First-principles data

r2SCAN + harmonic transition-state theory run on Si dangling bond back-bonded to one Ge, one O and one Si near the interface of HfO₂/SiO₂ on Si₀.₇₅Ge₀.₂₅(001) pseudomorphically strained to Si, 0.6 Å into the Si0.75Ge0.25 from interface 1, the upper (001) face of Si0.75Ge0.25 against SiO2, total charge 0, reaction: Si• + HF → Si-F + H (remark: one path at one site in one model; the released atom ends up bonded, not free; only H's modes are counted, with one too many at the saddle; no tunnelling; not checked against measurements) finished: deuterium kinetic isotope effect (k_H/k_D) for the backward reaction at 125 °C = 1.1, deuterium kinetic isotope effect (k_H/k_D) for the backward reaction at 400 °C = 1.1
r2SCAN + harmonic transition-state theory run on Si₂Ge-back-bonded Ge dangling bond near the interface of SiO₂ with strain-free Si₀.₅Ge₀.₅(001), 0.9 Å into the Si0.5Ge0.5 from interface 1, total charge +1, reaction: Ge-H + H on an anion → bare Ge + H2 (remark: one path at one site in one model; only H's modes are counted; no tunnelling; the same calculation in HSE06 missed its lab check) finished: deuterium kinetic isotope effect (k_H/k_D) for the backward reaction at 125 °C = 2.1, deuterium kinetic isotope effect (k_H/k_D) for the backward reaction at 400 °C = 2.0
r2SCAN + harmonic transition-state theory run on Si dangling bond back-bonded to two N and one O near the Si₄O₅N₂/Si(001) interface, 4.1 Å into the amorphous Si4O5N2 from interface 1, total charge 0, reaction: Si-H + HF → Si-F + H2 (remark: one path at one site in one model; an end point may not be fully relaxed; more than one step, with one saddle converged; the products have a lower arrangement; only H's modes are counted; no tunnelling; not checked against measurements) finished: deuterium kinetic isotope effect (k_H/k_D) for the backward reaction at 125 °C = 1.4, deuterium kinetic isotope effect (k_H/k_D) for the backward reaction at 400 °C = 1.7
r2SCAN + harmonic transition-state theory run on an O vacancy near the interface of amorphous SiO2 on amorphous InGaZnO4, 0.8 Å into the amorphous InGaZnO4 from interface 1, total charge +2, reaction: among the atoms of H in the O vacancy + H on a nearby anion, a step that breaks In-O, Zn-O, Zn-O, O-H and Si-H and forms Ga-O, In-O, Zn-O, O-H and Si-H (remark: one path at one site in one model; a more direct path may be much lower; more than one step, with one saddle converged; only H's modes are counted; no tunnelling; not checked against measurements) finished: deuterium kinetic isotope effect (k_H/k_D) for the backward reaction at 125 °C = 1.3, deuterium kinetic isotope effect (k_H/k_D) for the backward reaction at 400 °C = 1.3